{"formula": "tetragonal Ca(AsF₆)₂ (calcium hexafluoroarsenate)", "sg": "P4̄m2", "xc": "HSE06+D3", "cell volume per atom [Å³ per atom]": 14.4}
{"formula": "LiPd3Si2", "sg": "Imm2", "xc": "r2SCAN meta-GGA", "cell volume per atom [Å³ per atom]": 15.7}
{"formula": "cubic ZnNi₂Sb", "sg": "Fm3̄m", "xc": "r2SCAN meta-GGA", "net magnetization [μ_B/atom]": 0.00}
{"formula": "Pd9Te4", "sg": "P21/c", "xc": "r2SCAN meta-GGA", "remark": "with most of the surface rearranged", "elongation of the equilibrium morphology": 1.02, "ECS flatness": 1.09, "area fraction of the dominant facet family in the Wulff shape [%]": 23, "Wulff-averaged surface energy [J m-2]": 0.765, "E_form (5 nm NP) [eV/atom]": -0.206, "particle sphericity from the Wulff construction": 0.95}
{"formula": "cubic Rh₂LiGe", "sg": "Fm3̄m", "xc": "r2SCAN meta-GGA", "cell volume per atom [Å³ per atom]": 12.6}
{"formula": "trigonal Al₂Ga₄O₉", "sg": "P3̄c1", "xc": "HSE06 hybrid DFT", "net magnetization [μ_B/atom]": 0.00}
{"formula": "MnPd2", "sg": "Pnma", "case": "(210) surface", "xc": "RPBE", "RPBE E_ads(O₂, molecular) [eV]": -0.82}
{"formula": "rhombohedral Ni₂CoTi₃P₆O₂₄", "sg": "R3", "xc": "r2SCAN+U", "E_f [eV/atom]": -2.52}
{"formula": "triclinic TaSn₈Ga₁₅O₃₂(1 0 1̄) surface", "sg": "P1", "xc": "r2SCAN meta-GGA", "E_surf [J m-2]": 0.70}
{"formula": "hexagonal Ru₇Mo", "sg": "P6̄m2", "xc": "r2SCAN meta-GGA", "E_f [eV/atom]": -0.04}
{"formula": "orthorhombic ScTe₂", "sg": "Immm", "xc": "HSE06 hybrid DFT", "calculated E_gap [eV]": 0.00}
{"formula": "orthorhombic UGdTe₆", "sg": "Amm2", "xc": "r2SCAN+rVV10", "energy barrier for interlayer sliding [meV Å⁻²]": 4.03}